Calculated properties

HSEsol run on Pd₂Sn in Cmc2₁ finished: volume = 17 Å3/atom
DFT (PBEsol) run on Hg₆S₂Se₃Te in Pm finished: volume = 29 Å3/atom